Au₂AgY (P4/mmm), keeping the YRhAu₂ lattice; DFT-r2SCAN; DOS within ~0.2 eV of EF: 0.570 states/eV per atom; mean carrier speed at the Fermi energy: 6.017 10⁵ m/s
PbCd3SSe3 (Pmm2); DFT-r2SCAN; cell volume per atom: 30.3 Å³/atom